Relaxed structures from a DFT study of SiH2I adsorbed on Si-terminated ZrSi2(021) (axes c < a < b)

They can include metastable forms and reference structures, such as a clean host or a free molecule. Learned potentials proposed many of the starting structures, and made any amorphous part.

A slab (H2ISi37Zr18), relaxed in rev-vdW-DF2 with the first 30 atoms held:
58
Lattice="9.9472 0 0 -3.7619 9.2084 0 0 0 25" pbc="T T F"
Si 2.498 0.55 6
Si 4.559 3.619 6
Si 6.621 6.689 6
Si 7.399 1.712 6.352
Si -0.487 4.781 6.352
Si 1.575 7.851 6.352
Zr 9.669 0.187 7.045
Zr 1.783 3.256 7.045
Zr 3.845 6.326 7.045
Zr 4.782 1.242 7.301
Zr 6.844 4.311 7.301
Zr -1.041 7.381 7.301
Si -0.833 2.787 7.994
Si 1.229 5.856 7.994
Si 3.291 8.926 7.994
Si 2.007 0.879 8.345
Si 4.068 3.949 8.345
Si 6.13 7.018 8.345
Si 5.917 2.707 9.291
Si -1.969 5.777 9.291
Si 0.093 8.846 9.291
Si 8.756 0.8 9.642
Si 0.871 3.869 9.642
Si 2.932 6.939 9.642
Zr 3.141 2.345 10.335
Zr 5.202 5.414 10.335
Zr -2.683 8.484 10.335
Zr 6.14 0.33 10.591
Zr 8.202 3.4 10.591
Zr 0.316 6.469 10.591
Si 0.518 1.892 11.248
Si 2.56 4.941 11.246
Si 4.635 8.023 11.282
Si 5.384 3.048 11.659
Si -2.46 6.113 11.681
Si -0.426 9.205 11.663
Si 7.217 1.834 12.587
Si -0.641 4.883 12.629
Si 1.403 7.968 12.582
Si 2.275 2.93 12.98
Si 4.273 5.94 12.984
Si -3.527 9.121 12.988
Zr 4.574 1.385 13.654
Zr 6.633 4.434 13.65
Zr -1.221 7.55 13.665
Zr -0.378 2.451 13.801
Zr 1.699 5.554 13.831
Zr 3.714 8.659 13.894
Si 5.986 7.055 14.25
Si 1.857 1.046 14.538
Si 3.879 4.036 14.54
Si 7.049 1.997 14.932
Si 1.204 8.065 14.919
Si -0.679 4.843 15.025
H -1.644 7.486 15.745
Si -2.418 6.087 15.871
I 4.822 8.013 16.555
H 7.278 6.087 17.341
